Computed values

* the reaction NH3* → NH2* + H* on Mo(110) precovered with 10.7 O per nm², 1.12 nm² cell: RPBE//rev-vdW-DF2 (remark: the layer has a lower arrangement that the search missed; the barrier may be too high, as the path starts above the reactants' lowest state) E_a from the adsorbed reactant 1.39 eV, difference in gas-referenced transition-state energy between the covered and clean surfaces (covered − clean) 0.30 eV
* the reaction CH2CHC* → CHCHC* + H* on Ru(0001): r²SCAN+rVV10//rev-vdW-DF2 (remark: the same calculation in rev-vdW-DF2 missed its lab check) E_a from the adsorbed reactant 0.33 eV
* reaction Rh(cyclo[CCH2CH2CHCHCH2CH2CH])(EtCp)* → Rh(EtCp)* + cyclo[CCH2CH2CHCHCH2CH2CH]* on Rh(211): RPBE//rev-vdW-DF2 (remark: the saddle is mainly another motion than the bond's breaking) E_a from the adsorbed reactant 1.00 eV